Relaxed structures from a DFT study of Zn on Hf's site near the interface of amorphous HfO2 on amorphous InGaZnO4

They can include metastable forms and reference structures, such as a clean host or a free molecule. Learned potentials proposed many of the starting structures, and made any amorphous part.

A periodic cell (Ga40Hf79In40O320Zn41, charge -2), relaxed in HSE06:
520
Lattice="11 11 0 -11 11 0 0 0 26.3517" pbc="T T T"
O 7.96 12.034 0.049
O -4.945 8.371 0.101
O 6.058 8.401 0.083
O -3.105 11.963 0.081
In 1.716 20.272 0.239
In 1.728 9.291 0.255
O 4.371 16.732 0.433
O 4.373 5.718 0.451
O -5.809 11.074 0.495
O 5.192 11.093 0.506
Ga 0.888 4.299 0.715
O -7.563 8.263 0.68
O 3.443 8.266 0.685
Ga 0.905 15.285 0.757
O -0.617 16.534 0.838
In -1.37 2.07 0.91
O -0.594 5.571 0.894
In -1.486 13.096 0.889
Zn -5.746 13.005 1.016
Zn 5.219 13.02 1.034
O 0.202 7.944 1.131
O 0.179 18.931 1.116
Zn 7 7.449 1.528
O -3.336 9.716 1.525
O 7.67 9.743 1.494
Zn -4.02 7.442 1.572
O -3.805 5.367 1.657
O -3.784 16.379 1.651
In -6.151 9.537 1.807
In 4.873 9.541 1.809
In -1.286 9.514 1.855
O -10.241 10.264 1.854
O 0.768 10.262 1.877
In -9.084 12.005 1.886
In -1.289 20.51 1.855
O 0.764 2.795 1.982
O 1.848 5.333 1.991
Zn 7.28 11.57 2.009
In 1.904 12.008 1.953
O 1.851 16.38 1.981
Zn -3.728 11.54 2.057
O 0.869 13.858 2.081
Ga -1.998 5.464 2.22
In 3.634 6.598 2.2
O -7.339 13.136 2.211
Ga -1.977 16.475 2.207
In 3.639 17.591 2.2
O -2.215 7.394 2.306
O 3.661 13.116 2.254
O -2.215 18.41 2.316
O -4.377 13.383 2.406
O 6.617 13.385 2.404
Ga 0.645 6.729 2.462
Ga 0.66 17.766 2.47
O -1.752 3.628 2.635
O -1.733 11.836 2.643
O -1.743 14.632 2.641
O 9.268 11.827 2.651
O -5.634 7.723 2.77
O 5.38 7.715 2.753
O -7.778 10.427 2.827
O 3.229 10.398 2.846
Zn -4.817 15.207 2.836
Zn 2.971 3.762 2.909
Zn 2.929 14.738 2.941
Zn 6.176 15.196 2.893
O 1.978 7.786 3.128
O 1.986 18.823 3.126
O -5.135 10.815 3.399
O 5.881 10.813 3.389
O 4.519 4.888 3.471
O 4.49 15.881 3.466
O -0.534 5.892 3.639
Ga -9.357 9.614 3.567
Ga 1.65 9.582 3.572
O -0.528 16.908 3.62
Zn -6.746 11.91 3.71
Zn 4.267 11.884 3.726
In 0.118 3.821 3.78
Zn -2.866 13.449 3.846
Zn 8.131 13.431 3.832
In 0.106 14.845 3.82
O -0.717 9.275 3.92
O -0.709 20.275 3.921
O -9.778 11.597 4.085
O 1.221 11.593 4.099
O -3.35 5.984 4.529
In -1.892 7.58 4.502
O -3.337 16.974 4.54
In -1.894 18.584 4.505
O 2.004 4.009 4.586
In -0.812 11.357 4.575
In 10.191 11.358 4.575
O 1.989 15.039 4.629
In -5.201 7.191 4.738
In 5.807 7.169 4.718
Ga -4.154 10.374 4.86
Ga 6.851 10.37 4.854
O 3.697 17.87 4.949
O 3.701 6.86 4.95
O -3.713 8.643 4.993
O 7.282 8.636 4.994
O 6.77 14.282 5.037
O -4.214 14.262 5.068
O -0.776 2.627 5.188
O -2.826 11.673 5.23
O 8.173 11.677 5.228
O -0.787 13.629 5.205
O -8.938 9.443 5.425
O 2.051 9.425 5.429
O -7.257 12.687 5.391
O 3.739 12.677 5.396
In 3.63 4.863 5.546
In 3.63 15.878 5.553
Ga -3.755 4.82 5.893
Ga -3.753 15.813 5.904
Ga -7.993 8.046 6.133
Ga 3.01 8.033 6.138
In -8.989 11.625 6.075
In 2.006 11.623 6.084
Zn -5.578 13.168 6.069
Zn 5.419 13.172 6.057
O -5.367 5.637 6.312
O -5.027 11.099 6.327
O 5.973 11.095 6.323
O -5.367 16.631 6.311
O -1.086 7.496 6.443
O -1.087 18.493 6.448
O -0.048 10.741 6.474
O -0.048 21.736 6.473
O -6.26 8.512 6.735
O 4.735 8.511 6.742
Zn 0.381 8.788 6.743
Zn 0.378 19.788 6.749
Ga -0.37 3.052 6.933
Ga -0.373 14.052 6.949
Ga -3.283 12 7.084
Ga 7.714 11.999 7.08
O 0.056 4.764 7.43
O -2.69 4.92 7.398
O 1.807 7.426 7.363
O 0.049 15.768 7.438
O -2.694 15.916 7.416
O 1.808 18.433 7.359
Ga -6.14 10.183 7.484
Ga 4.857 10.184 7.481
O 0.994 1.925 7.582
O 3.282 4.534 7.559
Ga -1.245 6.1 7.578
O 0.99 12.924 7.597
O 3.281 15.54 7.565
Ga -1.256 17.102 7.59
O -1.826 2.189 7.748
Zn -5.458 6.997 7.727
Zn 5.547 6.997 7.721
O -7.886 10.737 7.7
O 3.111 10.739 7.701
O -4.549 13.264 7.714
O 6.452 13.276 7.692
O -1.828 13.186 7.762
O -2.574 10.598 8.043
O 8.423 10.604 8.047
Zn 1.725 5.623 8.092
Zn 1.72 16.626 8.09
In -0.632 11.375 8.394
In 10.37 11.378 8.389
O -3.848 7.342 8.704
O 7.159 7.341 8.697
O 0.579 9.541 8.811
O 0.579 20.541 8.818
In -3.217 3.487 8.916
In -3.215 14.48 8.935
O 5.715 10.478 9.05
O -5.281 10.468 9.05
Zn 2.008 2.3 9.153
O 4.478 6.481 9.249
Zn 2.005 13.293 9.169
O 4.465 17.488 9.249
Ga 4.188 4.582 9.251
O -0.787 6.689 9.317
In -3.483 9.253 9.29
In 7.514 9.252 9.287
Ga -8.657 10.045 9.261
Ga 2.34 10.043 9.261
Ga 4.178 15.586 9.255
O -0.786 17.686 9.328
Zn -5.532 12.443 9.481
Zn 5.458 12.453 9.476
O -7.093 13.748 9.57
O 3.902 13.75 9.579
Ga -0.134 8.352 10.049
O -7.407 8.962 10.037
O 3.6 8.956 10.014
O -4.918 15.535 9.997
O 6.076 15.542 9.989
O 2.361 5.455 10.096
O 2.355 16.447 10.101
Ga -0.138 19.354 10.058
O -0.909 0.919 10.324
O -8.883 11.523 10.268
O 2.123 11.515 10.279
O -0.906 11.909 10.332
O -3.846 13.001 10.293
O 7.152 13.006 10.266
In 6.285 6.658 10.548
Ga 3.12 7.187 10.536
Ga 3.108 18.185 10.538
O -2.052 4.015 10.625
In -4.729 6.665 10.551
O -1.754 9.037 10.579
O -1.76 20.042 10.581
O -2.052 15.004 10.651
Ga -1.447 5.743 10.779
Ga -1.442 16.734 10.791
O 1.328 2.833 10.914
O 1.331 13.824 10.934
O 1.356 7.952 11.056
O -4.579 8.817 11.085
O 6.409 8.813 11.074
Ga -6.128 9.904 11.132
Ga 4.868 9.913 11.111
O 1.349 18.938 11.063
O -6.049 11.735 11.303
O 4.959 11.744 11.308
In -2.617 11.793 11.386
In 8.368 11.783 11.357
Zn 0.617 0.652 11.535
Zn 0.619 11.657 11.547
Ga 1.638 4.484 11.616
O -2.882 6.508 11.607
In -7.684 12.929 11.605
In 3.318 12.929 11.621
Ga 1.63 15.481 11.628
O -2.876 17.508 11.607
Zn -4.208 14.448 11.689
Zn 6.781 14.45 11.668
O -0.057 5.301 11.893
O -6.512 6.797 11.856
O 4.499 6.793 11.863
O -0.06 16.296 11.916
O 3.396 4.001 12.202
O 3.386 15.002 12.218
In -1.159 3.34 12.531
In -2.438 8.52 12.53
O 0.221 9.983 12.545
In -2.444 19.511 12.533
O 0.224 20.973 12.528
In -1.165 14.348 12.577
O -6.769 9.529 12.838
O 4.197 9.523 12.805
Ga 4.411 5.302 12.897
O -3.047 10.557 12.927
O 7.922 10.554 12.897
O -3.091 13.263 12.897
O 7.908 13.266 12.861
Ga 4.395 16.316 12.897
Ga 1.021 8.386 12.951
Ga 1.02 19.377 12.962
O -0.314 1.57 13.069
O -0.32 12.566 13.086
O 6.141 15.616 13.13
O -4.854 15.601 13.152
O -8.492 12.123 13.328
O 2.506 12.122 13.344
O 1.977 6.768 13.414
O -0.651 7.56 13.376
O 1.972 17.76 13.431
O -0.656 18.563 13.4
Zn 5.513 8.394 13.501
O 0.99 3.954 13.591
Zn -5.458 8.424 13.564
O 0.978 14.95 13.62
Zn -3.333 5.889 13.714
O 7.195 7.71 13.832
Zn -3.335 16.884 13.782
O -3.779 7.719 13.854
Zn 10.255 10.768 13.932
O -1.752 4.74 13.978
Zn -0.758 10.77 13.953
O -1.75 15.738 14.027
Hf 0.189 5.814 14.136
Zn -7.762 10.47 14.176
Zn 3.238 10.458 14.169
Hf 0.184 16.816 14.172
Hf 1.267 2.159 14.528
Hf 7.262 12 14.514
Hf 1.26 13.154 14.545
Hf -3.722 12 14.559
O 4.241 5.562 14.73
O 1.843 8.942 14.726
O 4.245 16.57 14.73
O 1.857 19.947 14.722
O -5.515 13.209 14.838
O 5.466 13.218 14.789
Hf 2.994 7.243 15.232
O 4.713 8.315 15.319
O -2.168 10.882 15.302
O 8.824 10.889 15.255
Hf -5.408 15.169 15.336
Hf 5.601 15.171 15.306
Hf 2.993 18.245 15.252
O -6.266 8.302 15.366
O -10.458 11.371 15.477
O 0.535 11.36 15.516
O -0.402 2.757 15.632
O 1.636 5.804 15.745
O 5.996 10.9 15.708
O 8.083 13.364 15.74
O -0.401 13.738 15.657
O -4.977 10.888 15.764
O -2.9 13.352 15.79
O 1.63 16.811 15.769
O -3.826 5.232 15.883
O -0.812 5.983 15.937
O -3.83 16.23 15.895
O 2.575 2.665 15.956
O 2.566 13.668 15.974
O -0.824 16.989 15.976
Hf -1.831 4.217 16.116
O -7.741 10.915 16.079
O 3.248 10.905 16.076
Hf -1.813 15.218 16.188
Hf -1.22 12.125 16.548
Hf 9.777 12.128 16.499
Hf 4.554 12.39 16.527
Hf -6.421 12.369 16.57
Hf -9.652 9.836 16.725
Hf 1.345 9.82 16.723
O 7.598 8.173 16.797
Hf -5.095 9.067 16.829
Hf 5.88 9.091 16.779
O -3.371 8.122 16.89
O 4.958 14.603 17.03
O 2.463 7.896 17.125
O -0.122 8.262 17.11
O -6.073 14.612 17.061
O 2.484 18.92 17.135
O -0.109 19.279 17.107
Hf 0.652 6.396 17.415
O 0.126 4.231 17.54
Hf 0.647 17.408 17.46
O 0.055 15.196 17.562
O 10.541 10.67 17.723
Hf 2.015 3.379 17.754
O 5.2 7.42 17.838
O -0.482 10.627 17.782
Hf 1.937 14.369 17.771
O -2.448 4.656 17.927
O -5.763 7.399 17.88
Hf -3.995 6.167 17.958
O 5.904 12.36 18.043
O -2.515 15.648 17.982
Hf -4.016 17.205 17.967
Hf -1.851 8.812 18.115
O -5.062 12.389 18.093
Hf -1.878 19.826 18.054
O -1.625 1.998 18.257
O -1.639 12.99 18.311
O 2.275 10.22 18.399
O -8.739 10.258 18.403
O -7.497 13.062 18.378
O 3.5 13.101 18.371
O -2.97 10.443 18.526
O 8.021 10.479 18.46
O 2.239 5.256 18.596
O -5.85 9.877 18.576
O 5.141 9.866 18.565
O 2.198 16.233 18.617
O 1.068 2.096 18.9
O 1.081 12.985 18.869
Hf -7.408 8.448 19.023
Hf 3.604 8.445 18.996
O -4.966 4.995 19.141
Hf 5.321 14.103 19.114
O -2.779 18.302 19.06
Hf -0.983 3.725 19.229
O -2.743 7.205 19.158
Hf -5.648 14.145 19.165
O -5.022 16.06 19.16
O -0.358 17.017 19.231
O -0.342 6.059 19.277
Hf -1.063 14.794 19.325
Hf 9.768 11.396 19.627
O 1.684 7.786 19.699
Hf -1.245 11.425 19.653
Hf 2.637 11.761 19.746
O 1.675 18.787 19.675
Hf -4.619 11.226 19.795
Hf 6.395 11.189 19.758
Hf -8.383 11.768 19.782
O -0.946 9.049 19.939
O -0.938 20.22 19.86
O 6.928 13.408 20.184
O -4.078 13.497 20.273
Hf 1.416 5.816 20.394
O 4.663 12.214 20.436
Hf 1.309 16.829 20.433
O -2.262 4.692 20.47
O -6.346 12.236 20.467
O -6.73 7.446 20.636
O 4.256 7.448 20.622
O -7.877 9.861 20.619
O 3.095 9.855 20.636
O -2.203 15.722 20.643
O -1.21 2.178 20.713
O -10.381 11.184 20.682
O 0.601 11.151 20.683
O 0.555 14.993 20.749
Zn -1.797 17.663 20.678
O 0.504 4.06 20.757
O -1.193 13.167 20.759
O -6.729 14.849 20.774
O 4.355 14.823 20.796
Hf -1.713 6.584 20.876
O -2.814 11.105 20.927
O 8.19 11.079 20.896
Hf 0.762 20.079 21.046
Hf 0.823 9.109 21.055
O 6.068 9.79 21.419
O 2.395 12.957 21.438
O -4.952 9.852 21.472
O -8.631 13.006 21.452
Hf -3.397 3.532 21.689
Hf 4.569 5.687 21.699
O 0.15 7.02 21.729
Hf 4.564 16.677 21.733
O 0.182 18.063 21.736
Hf 0.455 2.221 21.843
O -3.015 7.755 21.85
Hf -3.338 14.626 21.842
Hf 0.486 13.182 21.852
O -2.873 18.663 21.944
O -4.489 5.223 22.125
O 2.489 5.887 22.069
O -4.543 16.275 22.072
O 2.501 16.878 22.061
Hf -6.788 9.204 22.276
Hf 4.243 9.208 22.267
Hf 8.017 9.608 22.318
Hf -6.786 13.31 22.334
Hf 4.228 13.285 22.329
Hf -3.041 9.703 22.382
O 2.113 8.66 22.615
O -0.875 9.498 22.577
O 2.122 19.671 22.605
O -0.831 20.533 22.566
O -2.079 5.518 22.823
O -6.913 11.193 22.865
O 4.151 11.181 22.862
O 6.251 13.44 22.913
O -4.783 13.484 22.981
O -5.927 7.344 23.108
O 5.066 7.358 23.117
O -2.175 2.81 23.163
O 4.131 4.259 23.243
O 4.148 15.234 23.249
O -2.428 16.159 23.224
O -2.168 13.64 23.297
O 0.654 0.802 23.458
O 0.461 3.363 23.53
Hf -3.752 6.662 23.529
Hf 1.522 6.966 23.492
O 0.667 11.738 23.48
Hf -3.773 17.671 23.506
Hf 1.468 17.98 23.453
O 0.509 14.289 23.556
O -2.475 10.995 24.043
O 8.566 11.067 23.983
O -3.731 8.682 24.092
O 7.252 8.761 24.054
Hf -1.274 4.352 24.294
O 3.315 13.039 24.321
O -7.689 13.076 24.329
Hf -0.569 10.361 24.377
Hf -1.195 15.163 24.368
Hf -0.546 21.396 24.36
O -7.018 9.24 24.52
O 3.981 9.243 24.527
Hf 7.462 12.89 24.494
O -0.033 16.976 24.514
O 0.075 5.99 24.578
O -4.851 11.245 24.587
O 6.171 11.303 24.618
Hf -3.642 12.907 24.581
O 2.934 6.35 24.734
O 2.916 17.339 24.716
O -5.112 5.802 24.864
O 0.631 8.585 24.914
Hf -6.847 11.207 24.894
Hf 4.183 11.203 24.904
O -5.159 16.753 24.857
O 0.628 19.582 24.89
Hf 1.246 2.05 24.986
Hf 1.279 12.948 25.036
Hf 4.062 4.312 25.217
O -2.504 6.321 25.225
Hf 3.992 15.339 25.221
Hf -6.431 7.387 25.312
Hf 4.58 7.389 25.326
O -2.669 17.552 25.403
O -2.777 3.572 25.47
Hf 7.335 9.968 25.744
O -2.682 14.483 25.678
Hf -3.692 9.946 25.772
O -5.408 14.043 25.774
O 5.516 14.123 25.843
Hf -0.889 18.215 25.849
O -0.145 0.78 25.917
O -0.257 3.31 25.93
Hf -0.853 7.216 25.869
O -1.682 9.179 25.904
O -0.175 11.706 25.941
O -1.646 20.257 25.885
O 2.284 3.667 26.024
O -0.178 14.202 26.006
O 2.282 14.635 26.041
O -8.595 11.327 26.132
Zn -3.988 15.868 26.14
Zn -4.159 4.731 26.209
O 2.413 11.338 26.151
